Relaxed structures from a DFT study of Zn at the coincidence interface of Mo(110) with two sheets of graphene

They can include metastable forms and reference structures, such as a clean host or a free molecule. Learned potentials proposed many of the starting structures, and made any amorphous part.

A periodic cell (C88Mo95Zn), relaxed in r2SCAN+rVV10 with the first 60 atoms held:
184
Lattice="1.8149 10.2666 0 -9.9819 5.1333 0 1.5356 -0.8638 19.158" pbc="T T T"
C -5.473 10.73 13.515
C -4.086 11.024 13.556
C -4.894 8.398 13.664
C -3.52 8.694 13.7
C -5.863 9.403 13.68
C -3.122 10.023 13.72
C -6.438 11.729 13.681
C -6.036 13.057 13.738
C -4.665 13.352 13.743
C -3.699 12.345 13.768
C -5.284 7.086 13.942
C -6.088 4.4 14.004
C 2.191 6.304 14.019
C -2.564 7.698 13.98
C -7.204 9.109 14.049
C -6.99 14.052 14.034
C -4.173 2.376 14.132
C -4.732 4.732 14.127
C -8.411 5.111 14.133
C -7.046 5.419 14.098
C -4.325 6.07 14.054
C -2.96 6.374 14.087
C -6.639 6.76 14.107
C -1.772 10.313 14.091
C 1.794 4.966 14.169
C 1.209 7.289 14.19
C -7.604 7.77 14.231
C -1.184 7.99 14.183
C 1.611 8.627 14.218
C -0.783 9.33 14.216
C 0.599 0.989 14.321
C -1.795 1.696 14.327
C 0.995 2.318 14.279
C -3.769 3.719 14.279
C -2.386 4.034 14.284
C 0.403 4.657 14.289
C -1.989 5.363 14.285
C -0.193 6.996 14.263
C 0.618 9.624 14.3
C -1.373 11.651 14.26
C -0.797 0.695 14.408
C -1.396 3.029 14.396
C 0.005 3.324 14.389
C -0.593 5.658 14.356
Mo -6.158 7.075 16.447
Mo 1.085 1.962 16.542
Mo -7.962 4.524 16.469
Mo -5.227 4.489 16.457
Mo -2.489 4.467 16.54
Mo -3.43 7.044 16.461
Mo 2.043 7.047 16.482
Mo -0.707 7.073 16.534
Mo -7.042 9.609 16.457
Mo -4.327 9.641 16.536
Mo -1.64 9.649 16.503
Mo 1.114 9.608 16.546
Mo -5.235 12.199 16.531
Mo -2.529 12.222 16.48
Mo -1.604 1.899 16.568
Mo 0.206 4.518 16.552
Mo -3.152 2.795 1.743
Mo -0.418 2.794 1.742
Mo -9.493 5.36 1.729
Mo -6.782 5.367 1.73
Mo -4.058 5.367 1.743
Mo -1.322 5.361 1.747
Mo -7.679 7.929 1.726
Mo -4.97 7.935 1.734
Mo -2.235 7.924 1.743
Mo 0.485 7.929 1.742
Mo -8.586 10.496 1.734
Mo -5.869 10.495 1.73
Mo -3.15 10.49 1.74
Mo -0.423 10.493 1.749
Mo -6.779 13.063 1.733
Mo -4.06 13.064 1.738
Mo -4.961 11.778 3.95
Mo -1.329 1.512 3.967
Mo -7.689 4.08 3.958
Mo -4.961 4.085 3.958
Mo -2.235 4.079 3.968
Mo 0.49 4.074 3.958
Mo -8.598 6.643 3.961
Mo -3.149 6.646 3.957
Mo -0.421 6.646 3.957
Mo -5.876 6.651 3.952
Mo -6.792 9.219 3.967
Mo -4.043 9.205 3.966
Mo -1.334 9.213 3.962
Mo 1.389 9.212 3.966
Mo -7.682 11.776 3.954
Mo -2.232 11.782 3.963
Mo -5.871 10.495 6.148
Mo 0.482 0.231 6.193
Mo -3.138 2.798 6.184
Mo -0.43 2.786 6.209
Mo -1.364 5.333 6.167
Mo -6.786 5.367 6.176
Mo -4.062 5.375 6.177
Mo 1.35 5.369 6.22
Mo -7.705 7.918 6.178
Mo -4.968 7.928 6.157
Mo -2.213 7.913 6.229
Mo 0.506 7.953 6.168
Mo -3.129 10.505 6.166
Mo -0.409 10.496 6.206
Mo -6.779 13.057 6.163
Mo -4.039 13.072 6.168
Mo -1.345 1.496 8.339
Mo -7.69 4.112 8.325
Mo -4.938 4.066 8.332
Mo -2.219 4.115 8.322
Mo -5.878 6.644 8.319
Zn -0.431 6.632 8.264
Mo -6.79 9.216 8.332
Mo -4.06 9.232 8.327
Mo -4.959 11.815 8.294
Mo -2.195 11.764 8.348
Mo 0.521 4.089 8.402
Mo -8.639 6.668 8.369
Mo -3.193 6.663 8.39
Mo 1.358 9.146 8.363
Mo -1.382 9.197 8.396
Mo -7.641 11.765 8.362
C -5.068 10.623 10.431
C -5.865 8 10.474
C -4.46 8.286 10.534
C -2.681 9.92 10.539
C -6.476 10.337 10.493
C -4.671 11.959 10.512
C -5.673 12.959 10.474
C -7.078 4.031 10.555
C -5.674 4.325 10.6
C -5.266 5.665 10.6
C -7.665 6.369 10.637
C -6.263 6.661 10.57
C -6.862 9.004 10.583
C -4.074 9.617 10.551
C -3.274 12.265 10.562
C -4.682 3.34 10.7
C -8.07 5.025 10.655
C -8.254 8.705 10.69
C -7.46 11.34 10.706
C -2.288 11.274 10.662
C -7.063 12.664 10.658
C 1.337 2.224 10.8
C -3.882 5.96 10.818
C -3.48 7.281 10.758
C -1.716 8.919 10.785
C 0.762 4.566 10.942
C -2.113 7.583 10.919
C 1.957 8.536 10.893
C 2.359 9.86 10.899
C -3.326 3.637 11.033
C 1.163 5.904 10.955
C -0.361 9.238 10.964
C -0.936 11.579 10.973
C -0.415 0.6 11.109
C -0.016 1.928 11.11
C -2.926 4.963 11.095
C 0.6 8.224 11.09
C 0.031 10.572 11.07
C -2.363 2.633 11.182
C -0.592 4.26 11.204
C -1.162 6.596 11.216
C 0.209 6.903 11.185
C -0.987 2.928 11.26
C -1.562 5.272 11.275
Mo -6.163 3.215 18.645
Mo -7.051 5.778 18.642
Mo -4.331 5.79 18.638
Mo -5.226 8.351 18.64
Mo 0.212 0.648 18.703
Mo -3.451 3.211 18.678
Mo -0.701 3.218 18.719
Mo 2.047 3.224 18.672
Mo -1.612 5.784 18.701
Mo 1.133 5.792 18.675
Mo -2.513 8.338 18.67
Mo 0.205 8.344 18.683
Mo 2.923 8.354 18.672
Mo -6.143 10.929 18.652
Mo -3.437 10.902 18.664
Mo -0.723 10.903 18.69

A periodic cell (C88Mo95Zn), relaxed in r2SCAN+rVV10 with the first 60 atoms held:
184
Lattice="1.8149 10.2666 0 -9.9819 5.1333 0 1.5356 -0.8638 19.158" pbc="T T T"
C -5.473 10.73 13.515
C -4.086 11.024 13.556
C -4.894 8.398 13.664
C -3.52 8.694 13.7
C -5.863 9.403 13.68
C -3.122 10.023 13.72
C -6.438 11.729 13.681
C -6.036 13.057 13.738
C -4.665 13.352 13.743
C -3.699 12.345 13.768
C -5.284 7.086 13.942
C -6.088 4.4 14.004
C 2.191 6.304 14.019
C -2.564 7.698 13.98
C -7.204 9.109 14.049
C -6.99 14.052 14.034
C -4.173 2.376 14.132
C -4.732 4.732 14.127
C -8.411 5.111 14.133
C -7.046 5.419 14.098
C -4.325 6.07 14.054
C -2.96 6.374 14.087
C -6.639 6.76 14.107
C -1.772 10.313 14.091
C 1.794 4.966 14.169
C 1.209 7.289 14.19
C -7.604 7.77 14.231
C -1.184 7.99 14.183
C 1.611 8.627 14.218
C -0.783 9.33 14.216
C 0.599 0.989 14.321
C -1.795 1.696 14.327
C 0.995 2.318 14.279
C -3.769 3.719 14.279
C -2.386 4.034 14.284
C 0.403 4.657 14.289
C -1.989 5.363 14.285
C -0.193 6.996 14.263
C 0.618 9.624 14.3
C -1.373 11.651 14.26
C -0.797 0.695 14.408
C -1.396 3.029 14.396
C 0.005 3.324 14.389
C -0.593 5.658 14.356
Mo -6.158 7.075 16.447
Mo 1.085 1.962 16.542
Mo -7.962 4.524 16.469
Mo -5.227 4.489 16.457
Mo -2.489 4.467 16.54
Mo -3.43 7.044 16.461
Mo 2.043 7.047 16.482
Mo -0.707 7.073 16.534
Mo -7.042 9.609 16.457
Mo -4.327 9.641 16.536
Mo -1.64 9.649 16.503
Mo 1.114 9.608 16.546
Mo -5.235 12.199 16.531
Mo -2.529 12.222 16.48
Mo -1.604 1.899 16.568
Mo 0.206 4.518 16.552
Mo -0.424 2.785 1.742
Mo -9.503 5.355 1.74
Mo -6.796 5.366 1.731
Mo -4.069 5.364 1.74
Mo -1.334 5.354 1.746
Mo -7.692 7.924 1.732
Mo -4.979 7.933 1.734
Mo -2.242 7.92 1.746
Mo 0.478 7.924 1.738
Mo -8.591 10.488 1.738
Mo -5.881 10.497 1.724
Mo -3.156 10.489 1.743
Mo -6.789 13.063 1.737
Mo -4.07 13.065 1.737
Mo -3.164 2.797 1.753
Mo -0.432 10.494 1.753
Mo -1.35 1.51 3.964
Mo -7.699 4.07 3.961
Mo -4.995 4.086 3.974
Mo -2.241 4.063 3.977
Mo 0.464 4.073 3.963
Mo -8.612 6.638 3.965
Mo -5.885 6.636 3.95
Mo -3.161 6.638 3.953
Mo -0.427 6.634 3.967
Mo -6.796 9.206 3.963
Mo -4.076 9.212 3.951
Mo -1.335 9.203 3.967
Mo 1.38 9.207 3.972
Mo -7.701 11.773 3.968
Mo -4.986 11.777 3.957
Mo -2.258 11.781 3.963
Mo -7.682 7.943 6.137
Mo 0.441 0.189 6.173
Mo -3.169 2.804 6.192
Mo -1.37 5.347 6.183
Mo 1.362 5.333 6.208
Mo -6.843 5.377 6.228
Mo -4.08 5.357 6.172
Mo -4.98 7.919 6.155
Mo -2.254 7.92 6.156
Mo 0.482 7.896 6.21
Mo -5.901 10.503 6.168
Mo -3.159 10.507 6.153
Mo -0.427 10.498 6.189
Mo -6.812 13.058 6.203
Mo -4.091 13.07 6.18
Mo -0.429 2.767 6.256
Mo -4.989 4.121 8.341
Mo -0.477 6.596 8.34
Zn -8.639 6.688 8.261
Mo -3.175 6.672 8.336
Mo -6.785 9.148 8.348
Mo -1.345 9.173 8.299
Mo -4.071 9.264 8.296
Mo -4.985 11.822 8.308
Mo -2.254 11.786 8.301
Mo -1.427 1.482 8.404
Mo -7.677 4.136 8.411
Mo -2.25 4.054 8.422
Mo 0.392 4.077 8.36
Mo -5.866 6.665 8.353
Mo 1.323 9.161 8.411
Mo -7.737 11.678 8.416
C -4.65 10.483 10.422
C -1.678 7.459 10.482
C -4.06 8.153 10.465
C -3.656 9.485 10.503
C -2.265 9.8 10.516
C -4.228 11.824 10.503
C -5.206 12.826 10.532
C -4.239 3.195 10.613
C -6.625 3.909 10.595
C -5.229 4.19 10.625
C -4.846 5.53 10.563
C -3.45 5.825 10.597
C -0.701 6.455 10.647
C 0.668 6.772 10.606
C -3.064 7.153 10.572
C -5.456 7.854 10.579
C -1.281 8.811 10.556
C 0.105 9.133 10.645
C -6.032 10.176 10.594
C -1.844 11.139 10.621
C -2.832 12.122 10.591
C -6.587 12.527 10.563
C -5.841 6.529 10.717
C 1.071 8.124 10.656
C 2.433 8.434 10.689
C -6.434 8.86 10.744
C -6.995 11.2 10.668
C -2.854 3.494 10.804
C -2.465 4.821 10.775
C -1.092 5.117 10.825
C 1.628 5.757 10.769
C -2.278 1.175 10.865
C -7.588 4.899 10.897
C 0.518 10.451 10.908
C -1.879 2.496 11.016
C 1.235 4.431 10.999
C -8.956 4.607 10.979
C -7.196 6.233 11.004
C -0.128 4.124 11.079
C -7.776 8.554 11.061
C 0.059 0.464 11.207
C -0.522 2.794 11.265
C -8.151 7.229 11.257
C 0.453 1.787 11.36
Mo -6.168 3.214 18.647
Mo -7.055 5.776 18.641
Mo -4.337 5.787 18.64
Mo -5.228 8.35 18.64
Mo -6.146 10.93 18.648
Mo 0.205 0.645 18.711
Mo -3.453 3.209 18.681
Mo -0.704 3.214 18.721
Mo 2.043 3.223 18.674
Mo -1.617 5.781 18.703
Mo 1.13 5.791 18.678
Mo -2.515 8.335 18.669
Mo 0.199 8.344 18.679
Mo 2.918 8.354 18.675
Mo -3.439 10.902 18.666
Mo -0.727 10.902 18.689

A periodic cell (C88Mo95Zn), relaxed in r2SCAN+rVV10 with the first 60 atoms held:
184
Lattice="1.8149 10.2666 0 -9.9819 5.1333 0 1.5356 -0.8638 19.158" pbc="T T T"
C -5.473 10.73 13.515
C -4.086 11.024 13.556
C -4.894 8.398 13.664
C -3.52 8.694 13.7
C -5.863 9.403 13.68
C -3.122 10.023 13.72
C -6.438 11.729 13.681
C -6.036 13.057 13.738
C -4.665 13.352 13.743
C -3.699 12.345 13.768
C -5.284 7.086 13.942
C -6.088 4.4 14.004
C 2.191 6.304 14.019
C -2.564 7.698 13.98
C -7.204 9.109 14.049
C -6.99 14.052 14.034
C -4.173 2.376 14.132
C -4.732 4.732 14.127
C -8.411 5.111 14.133
C -7.046 5.419 14.098
C -4.325 6.07 14.054
C -2.96 6.374 14.087
C -6.639 6.76 14.107
C -1.772 10.313 14.091
C 1.794 4.966 14.169
C 1.209 7.289 14.19
C -7.604 7.77 14.231
C -1.184 7.99 14.183
C 1.611 8.627 14.218
C -0.783 9.33 14.216
C 0.599 0.989 14.321
C -1.795 1.696 14.327
C 0.995 2.318 14.279
C -3.769 3.719 14.279
C -2.386 4.034 14.284
C 0.403 4.657 14.289
C -1.989 5.363 14.285
C -0.193 6.996 14.263
C 0.618 9.624 14.3
C -1.373 11.651 14.26
C -0.797 0.695 14.408
C -1.396 3.029 14.396
C 0.005 3.324 14.389
C -0.593 5.658 14.356
Mo -6.158 7.075 16.447
Mo 1.085 1.962 16.542
Mo -7.962 4.524 16.469
Mo -5.227 4.489 16.457
Mo -2.489 4.467 16.54
Mo -3.43 7.044 16.461
Mo 2.043 7.047 16.482
Mo -0.707 7.073 16.534
Mo -7.042 9.609 16.457
Mo -4.327 9.641 16.536
Mo -1.64 9.649 16.503
Mo 1.114 9.608 16.546
Mo -5.235 12.199 16.531
Mo -2.529 12.222 16.48
Mo -1.604 1.899 16.568
Mo 0.206 4.518 16.552
Mo -3.141 2.793 1.748
Mo -0.401 2.788 1.736
Mo -9.483 5.353 1.734
Mo -6.769 5.361 1.727
Mo -4.048 5.362 1.74
Mo -1.313 5.356 1.742
Mo -7.674 7.923 1.726
Mo -4.956 7.928 1.73
Mo -2.225 7.92 1.746
Mo 0.494 7.926 1.74
Mo -8.573 10.49 1.733
Mo -5.865 10.489 1.726
Mo -3.136 10.483 1.744
Mo -0.414 10.495 1.738
Mo -6.768 13.059 1.729
Mo -4.051 13.055 1.731
Mo -5.864 6.649 3.947
Mo -3.127 6.634 3.949
Mo -4.047 9.207 3.949
Mo -4.942 11.776 3.949
Mo -1.318 1.5 3.963
Mo -7.665 4.076 3.954
Mo -4.945 4.08 3.955
Mo -2.211 4.064 3.959
Mo 0.491 4.074 3.969
Mo -8.578 6.638 3.955
Mo -0.4 6.631 3.958
Mo -6.759 9.201 3.962
Mo -1.314 9.198 3.968
Mo 1.396 9.208 3.963
Mo -7.671 11.775 3.954
Mo -2.218 11.768 3.963
Mo -4.063 5.338 6.127
Mo -2.203 7.948 6.143
Mo -5.851 10.486 6.141
Mo -6.767 13.057 6.143
Mo 0.505 0.222 6.182
Mo -3.109 2.796 6.19
Mo -0.4 2.767 6.198
Mo 1.395 5.341 6.176
Mo -6.758 5.366 6.173
Mo -1.344 5.363 6.225
Mo -7.686 7.913 6.177
Mo -4.919 7.896 6.192
Mo 0.499 7.919 6.201
Mo -3.116 10.486 6.174
Mo -0.387 10.498 6.219
Mo -4.012 13.058 6.165
Zn -3.1 6.621 8.236
Mo -2.193 4.028 8.297
Mo -7.646 4.097 8.303
Mo -6.766 9.192 8.307
Mo -7.633 11.754 8.309
Mo -4.938 11.828 8.281
Mo -1.346 1.45 8.36
Mo -4.893 4.091 8.353
Mo 0.479 4.104 8.394
Mo -5.866 6.645 8.36
Mo -0.347 6.623 8.383
Mo -8.594 6.666 8.355
Mo -4.052 9.236 8.357
Mo -1.376 9.15 8.384
Mo 1.414 9.182 8.367
Mo -2.22 11.751 8.366
C -6.637 10.411 10.439
C -5.232 10.701 10.438
C -5.83 13.039 10.426
C -7.243 4.111 10.544
C -6.032 8.072 10.538
C -4.834 12.034 10.507
C -3.443 12.354 10.536
C -7.231 12.744 10.515
C -8.24 5.108 10.597
C 0.962 5.968 10.639
C -7.839 6.447 10.65
C -6.433 6.739 10.626
C -4.635 8.359 10.65
C -7.031 9.076 10.553
C -4.249 9.691 10.58
C -2.869 10.003 10.567
C -7.63 11.416 10.564
C -2.463 11.355 10.649
C -4.857 3.427 10.742
C 1.558 3.642 10.701
C -5.844 4.414 10.651
C 0.401 8.309 10.726
C 1.772 8.62 10.679
C 2.171 9.947 10.737
C 1.163 2.303 10.827
C 0.572 4.63 10.834
C -5.439 5.751 10.76
C -0.014 6.971 10.778
C -1.919 8.989 10.778
C -0.558 9.327 10.804
C -0.604 0.686 10.995
C -3.687 7.373 11.018
C -2.328 7.676 11.044
C -0.155 10.655 10.976
C -1.117 11.668 10.954
C -0.197 2.009 11.114
C -3.513 3.722 11.109
C -4.089 6.055 11.095
C -1.363 6.668 11.072
C -2.545 2.717 11.217
C -0.773 4.339 11.193
C -1.164 3.008 11.298
C -3.126 5.051 11.258
C -1.747 5.347 11.273
Mo -6.162 3.211 18.645
Mo -7.044 5.777 18.639
Mo -4.328 5.787 18.639
Mo -5.218 8.35 18.64
Mo 0.216 0.644 18.71
Mo -3.444 3.208 18.677
Mo -0.695 3.213 18.719
Mo 2.051 3.22 18.671
Mo -1.606 5.781 18.698
Mo 1.138 5.789 18.675
Mo -2.508 8.336 18.67
Mo 0.209 8.341 18.681
Mo 2.928 8.352 18.668
Mo -6.14 10.925 18.651
Mo -3.429 10.9 18.665
Mo -0.719 10.9 18.682

A periodic cell (C88Mo95Zn), relaxed in r2SCAN+rVV10 with the first 60 atoms held:
184
Lattice="1.8149 10.2666 0 -9.9819 5.1333 0 1.5356 -0.8638 19.158" pbc="T T T"
C -5.473 10.73 13.515
C -4.086 11.024 13.556
C -4.894 8.398 13.664
C -3.52 8.694 13.7
C -5.863 9.403 13.68
C -3.122 10.023 13.72
C -6.438 11.729 13.681
C -6.036 13.057 13.738
C -4.665 13.352 13.743
C -3.699 12.345 13.768
C -5.284 7.086 13.942
C -6.088 4.4 14.004
C 2.191 6.304 14.019
C -2.564 7.698 13.98
C -7.204 9.109 14.049
C -6.99 14.052 14.034
C -4.173 2.376 14.132
C -4.732 4.732 14.127
C -8.411 5.111 14.133
C -7.046 5.419 14.098
C -4.325 6.07 14.054
C -2.96 6.374 14.087
C -6.639 6.76 14.107
C -1.772 10.313 14.091
C 1.794 4.966 14.169
C 1.209 7.289 14.19
C -7.604 7.77 14.231
C -1.184 7.99 14.183
C 1.611 8.627 14.218
C -0.783 9.33 14.216
C 0.599 0.989 14.321
C -1.795 1.696 14.327
C 0.995 2.318 14.279
C -3.769 3.719 14.279
C -2.386 4.034 14.284
C 0.403 4.657 14.289
C -1.989 5.363 14.285
C -0.193 6.996 14.263
C 0.618 9.624 14.3
C -1.373 11.651 14.26
C -0.797 0.695 14.408
C -1.396 3.029 14.396
C 0.005 3.324 14.389
C -0.593 5.658 14.356
Mo -6.158 7.075 16.447
Mo 1.085 1.962 16.542
Mo -7.962 4.524 16.469
Mo -5.227 4.489 16.457
Mo -2.489 4.467 16.54
Mo -3.43 7.044 16.461
Mo 2.043 7.047 16.482
Mo -0.707 7.073 16.534
Mo -7.042 9.609 16.457
Mo -4.327 9.641 16.536
Mo -1.64 9.649 16.503
Mo 1.114 9.608 16.546
Mo -5.235 12.199 16.531
Mo -2.529 12.222 16.48
Mo -1.604 1.899 16.568
Mo 0.206 4.518 16.552
Mo -0.413 2.796 1.746
Mo -9.497 5.361 1.738
Mo -6.778 5.365 1.738
Mo -4.054 5.373 1.735
Mo -7.682 7.924 1.726
Mo -4.965 7.938 1.737
Mo -2.226 7.926 1.748
Mo 0.486 7.934 1.745
Mo -8.584 10.498 1.743
Mo -5.871 10.498 1.732
Mo -3.144 10.492 1.747
Mo -0.419 10.496 1.748
Mo -6.775 13.066 1.734
Mo -4.057 13.064 1.742
Mo -3.146 2.799 1.754
Mo -1.318 5.362 1.751
Mo -4.038 9.206 3.949
Mo -4.96 11.784 3.947
Mo -1.323 1.517 3.976
Mo -7.692 4.093 3.954
Mo -4.957 4.08 3.961
Mo -2.234 4.083 3.977
Mo 0.49 4.082 3.975
Mo -3.14 6.641 3.969
Mo -0.42 6.647 3.979
Mo -8.587 6.653 3.969
Mo -5.869 6.65 3.96
Mo -6.777 9.219 3.957
Mo -1.327 9.211 3.985
Mo 1.399 9.22 3.981
Mo -7.696 11.793 3.957
Mo -2.221 11.776 3.96
Mo -5.895 10.474 6.095
Mo -4.011 13.104 6.117
Mo 0.5 0.237 6.212
Mo -3.126 2.812 6.194
Mo -0.424 2.789 6.225
Mo -6.77 5.362 6.185
Mo -4.045 5.381 6.195
Mo -1.33 5.362 6.23
Mo 1.364 5.359 6.194
Mo -7.706 7.911 6.201
Mo -4.963 7.929 6.162
Mo -2.229 7.919 6.207
Mo 0.481 7.942 6.225
Mo -3.146 10.515 6.184
Mo -0.404 10.501 6.21
Mo -6.757 13.06 6.186
Zn -4.939 11.787 8.124
Mo -1.343 1.51 8.335
Mo -4.941 4.032 8.35
Mo -5.876 6.639 8.305
Mo -4.069 9.186 8.322
Mo -6.767 9.254 8.315
Mo -7.648 11.771 8.327
Mo -7.685 4.097 8.386
Mo -2.236 4.07 8.364
Mo 0.501 4.114 8.425
Mo -3.147 6.622 8.388
Mo -8.583 6.677 8.409
Mo -0.368 6.677 8.418
Mo 1.402 9.217 8.395
Mo -1.348 9.253 8.385
Mo -2.231 11.766 8.373
C -5.925 8.37 10.5
C -4.53 8.681 10.533
C -4.134 10.013 10.523
C -2.74 10.314 10.521
C -6.511 10.703 10.47
C -7.099 13.046 10.547
C -5.739 4.698 10.624
C -5.338 6.04 10.623
C 1.103 6.249 10.624
C -6.329 7.028 10.6
C -3.546 7.666 10.616
C -6.919 9.361 10.57
C -5.123 11.017 10.597
C -7.499 11.706 10.57
C -4.725 12.323 10.64
C -3.333 12.638 10.59
C -5.71 13.333 10.586
C -4.747 3.71 10.713
C -7.136 4.398 10.651
C -3.94 6.336 10.703
C 0.143 7.263 10.733
C -2.17 7.964 10.698
C -8.304 9.052 10.748
C -1.767 9.298 10.685
C -2.336 11.645 10.695
C 0.7 4.913 10.842
C -8.119 5.4 10.826
C -7.723 6.731 10.789
C 0.553 8.606 10.767
C 1.912 8.922 10.78
C -0.409 9.623 10.846
C -1.214 6.943 10.853
C 0.498 -0.03 11.025
C -2.801 1.678 11.035
C 1.282 2.59 10.959
C -3.377 4.006 10.995
C -2.978 5.337 10.986
C -1.612 5.633 11.119
C -0.019 10.939 11.11
C -0.461 0.964 11.247
C -2.419 3.006 11.225
C -0.645 4.628 11.188
C -0.063 2.299 11.302
C -1.039 3.302 11.359
Mo -6.163 3.217 18.649
Mo -7.049 5.779 18.646
Mo -4.332 5.791 18.632
Mo -5.223 8.355 18.642
Mo 0.212 0.647 18.711
Mo -3.446 3.213 18.681
Mo -0.697 3.216 18.719
Mo 2.047 3.225 18.672
Mo -1.609 5.784 18.704
Mo 1.136 5.792 18.679
Mo -2.512 8.338 18.672
Mo 0.205 8.345 18.685
Mo 2.924 8.355 18.674
Mo -6.144 10.931 18.654
Mo -3.433 10.904 18.664
Mo -0.722 10.904 18.69

A slab (C88Mo95Zn), relaxed in r2SCAN+rVV10 with the first 60 atoms held:
184
Lattice="1.8149 10.2666 0 -9.9819 5.1333 0 0 0 30.06" pbc="T T F"
C -5.473 10.73 9.573
C -4.086 11.024 9.614
C -4.894 8.398 9.722
C -5.863 9.403 9.737
C -6.438 11.729 9.739
C -3.52 8.694 9.757
C -3.122 10.023 9.778
C -3.699 12.345 9.825
C -6.036 13.057 9.795
C -4.665 13.352 9.801
C -5.284 7.086 10
C -2.564 7.698 10.038
C -6.088 4.4 10.061
C -4.325 6.07 10.112
C -2.96 6.374 10.145
C -7.204 9.109 10.107
C -1.772 10.313 10.148
C -7.791 11.437 10.077
C -6.99 14.052 10.092
C -4.173 2.376 10.19
C -4.732 4.732 10.185
C -8.411 5.111 10.191
C -7.046 5.419 10.156
C -6.639 6.76 10.165
C 1.209 7.289 10.248
C -1.184 7.99 10.241
C -8.188 10.099 10.226
C -3.769 3.719 10.337
C -2.386 4.034 10.342
C 0.403 4.657 10.347
C -1.989 5.363 10.343
C -0.193 6.996 10.321
C -8.987 7.451 10.337
C -7.604 7.77 10.289
C -0.783 9.33 10.274
C -1.373 11.651 10.318
C -8.371 13.76 10.276
C -1.795 1.696 10.385
C 0.005 3.324 10.447
C -0.593 5.658 10.414
C -9.383 6.122 10.379
C 0.618 9.624 10.358
C -0.797 0.695 10.466
C -1.396 3.029 10.454
Mo -7.962 4.524 12.526
Mo -5.227 4.489 12.514
Mo -3.43 7.044 12.519
Mo -6.158 7.075 12.505
Mo -7.042 9.609 12.515
Mo -7.939 12.18 12.54
Mo -2.529 12.222 12.537
Mo -1.604 1.899 12.626
Mo -2.489 4.467 12.597
Mo 0.206 4.518 12.61
Mo -8.897 7.095 12.6
Mo -0.707 7.073 12.592
Mo -4.327 9.641 12.594
Mo -1.64 9.649 12.56
Mo 1.114 9.608 12.603
Mo -5.235 12.199 12.588
C -4.473 9.822 6.487
C -3.098 10.131 6.54
C -5.454 10.83 6.48
C -5.051 12.16 6.539
C -4.876 8.494 6.581
C -2.121 9.124 6.615
C -6.828 10.522 6.562
C -7.806 11.529 6.623
C -2.697 11.459 6.637
C -3.678 12.465 6.634
C -7.403 12.859 6.64
C -6.03 13.165 6.629
C 0.806 6.089 6.74
C -0.173 7.095 6.737
C -3.897 7.49 6.675
C -2.523 7.795 6.665
C -6.248 8.19 6.687
C 0.228 8.424 6.724
C -7.228 9.196 6.686
C -0.75 9.431 6.716
C -8.38 13.863 6.742
C -5.094 3.522 6.784
C -7.444 4.223 6.764
C -6.072 4.529 6.806
C -5.67 5.858 6.831
C -4.297 6.166 6.809
C -1.546 6.79 6.771
C -6.647 6.866 6.821
C -0.35 10.757 6.827
C -1.331 11.762 6.813
C -0.793 0.794 6.928
C -2.746 2.822 6.936
C -3.724 3.829 6.9
C 0.406 4.764 6.861
C -8.421 5.227 6.867
C -3.321 5.159 6.897
C -1.947 5.465 6.893
C -8.018 6.558 6.907
C -8.595 8.892 6.852
C -7.98 15.189 6.857
C -0.39 2.123 6.999
C -1.371 3.13 7.004
C -0.967 4.46 6.955
C -8.997 7.564 6.952
Mo -6.162 3.215 14.708
Mo -3.446 3.211 14.741
Mo -7.052 5.777 14.699
Mo -4.331 5.791 14.695
Mo -2.511 8.338 14.736
Mo 0.204 8.344 14.737
Mo -7.936 8.356 14.733
Mo -5.225 8.352 14.702
Mo -8.848 10.924 14.734
Mo -6.141 10.929 14.712
Mo -3.437 10.903 14.722
Mo -0.723 10.904 14.746
Mo -7.061 13.487 14.738
Mo -0.7 3.216 14.781
Mo -9.772 5.779 14.768
Mo -1.61 5.783 14.761
Mo -1.614 1.933 16.977
Mo -7.953 4.498 16.954
Mo -5.248 4.503 16.953
Mo -2.527 4.505 16.962
Mo 0.212 4.498 16.974
Mo -8.858 7.06 16.962
Mo -6.139 7.062 16.952
Mo -3.434 7.065 16.952
Mo -0.694 7.058 16.973
Mo -7.052 9.633 16.96
Mo -4.336 9.634 16.951
Mo -1.617 9.626 16.96
Mo 1.105 9.636 16.974
Mo -7.955 12.203 16.958
Mo -5.237 12.196 16.953
Mo -2.52 12.198 16.964
Mo -6.148 3.219 19.184
Mo -3.433 3.221 19.188
Mo -0.702 3.215 19.18
Mo -9.768 5.78 19.188
Mo -7.059 5.783 19.195
Mo -4.327 5.781 19.195
Mo -1.618 5.784 19.187
Mo -7.954 8.343 19.188
Mo -5.238 8.346 19.183
Mo 0.205 8.348 19.195
Mo -2.516 8.355 19.182
Mo -8.867 10.908 19.202
Mo -6.147 10.912 19.191
Mo -3.425 10.918 19.192
Mo -0.704 10.922 19.203
Mo -7.056 13.475 19.183
Mo -1.617 1.924 21.393
Mo -7.956 4.489 21.417
Mo -5.243 4.502 21.409
Mo -2.491 4.48 21.448
Mo 0.213 4.507 21.393
Mo -8.895 7.084 21.448
Mo -6.144 7.062 21.409
Mo -3.43 7.075 21.416
Mo -0.714 7.072 21.424
Mo -7.047 9.618 21.425
Mo -4.324 9.631 21.422
Mo -1.603 9.639 21.432
Mo 1.124 9.625 21.425
Mo -7.968 12.191 21.432
Mo -5.247 12.2 21.422
Mo -2.525 12.212 21.426
Mo -3.486 3.251 23.531
Mo -9.739 5.733 23.528
Mo -7.038 5.762 23.55
Mo -4.348 5.802 23.549
Mo -1.648 5.831 23.528
Mo -7.9 8.313 23.531
Mo 0.205 8.348 23.541
Mo -8.911 10.873 23.536
Mo -6.143 10.906 23.543
Mo -3.428 10.925 23.543
Mo -0.661 10.957 23.537
Mo -6.16 3.212 23.559
Mo -5.226 8.352 23.559
Mo -2.492 8.38 23.563
Mo -7.08 13.451 23.564
Zn -0.702 3.215 23.707
